DFT results

Bi2ZnO4 (C2/m, No. 12) by r2SCAN+rVV10 -> exfoliation energy 34.6 meV/Å², exfoliation energy 85 meV/atom, layer ionisation energy 5.03 eV, layer electron affinity 2.34 eV
C7H8KNO3 (P21/c) by r2SCAN+rVV10 -> exfoliation energy 13.5 meV/Å², exfoliation energy 9 meV/atom, layer ionisation energy 4.97 eV, layer electron affinity 1.41 eV, layer thickness between outermost nuclei 14.83 Å